Calculated properties

NH2/NH-terminated β-Si3N4(0001) (6.0 NH2 nm⁻², 6.0 NH nm⁻²), reaction N-H* + SiMe3Cl → N-SiMe3* + HCl (first ligand exchange), slab model with a 1.50 nm² lateral cell by transition-state theory on ωB97M-V//r2SCAN+rVV10 (remark: r2SCAN+rVV10 missed its lab check on barriers) => log₁₀ of the rate of crossing the barrier from the gas, per free site, in s⁻¹, at p = 1 Torr and T = 100 °C -8.8, log₁₀ of the rate of crossing the barrier from the gas, per free site, in s⁻¹, at p = 1 Torr and T = 200 °C -7.1, log₁₀ of the rate of crossing the barrier from the gas, per free site, in s⁻¹, at p = 1 Torr and T = 300 °C -6.0, log₁₀ of the rate of crossing the barrier from the gas, per free site, in s⁻¹, at p = 1 Torr and T = 400 °C -5.2, log10(k/s⁻¹) from the adsorbed state at 100 °C -2.7, log10(k/s⁻¹) from the adsorbed state at 200 °C 0.2
gaseous Zn(Me-amd)2, name: bis(N,N'-dimethylacetamidinato)zinc by binary-encounter-Bethe (BEB) theory on Hartree-Fock orbitals with an ωB97M-V threshold (remark: not checked against measurements) => peak value of the total electron ionisation cross-section Q_ion 31.3 Å², electron kinetic energy at the ionisation cross-section peak (E_peak) 78 eV
a-In–Ga–Zn–O with cation ratio In:Ga:Zn = 5:1:3, O atom (bonded to 2 In and 2 Zn at 1.89 to 2.30 Å), quenched sample no. 1, free of defects by r²SCAN (remark: such values missed their lab check; a learned potential made the glass) => ¹⁷O quadrupole coupling C_Q (eQV_zz/h) -2.31 MHz, quadrupolar asymmetry 0.87
O interstitial in 1:3:2 (In:Ga:Zn) amorphous In-Ga-Zn oxide, site relaxing to a peroxide at q = 0, d(O–Ga) = 1.96 Å and d(O–Zn) = 2.13 Å on the first O, d(O–Ga) = 1.94, 2.19 Å on the second by r²SCAN (remark: a learned potential made the glass; not checked against measurements, and a related check on crystals missed; one site in one model) => transition level ε(2-/0) measured from the VBM 0.70 eV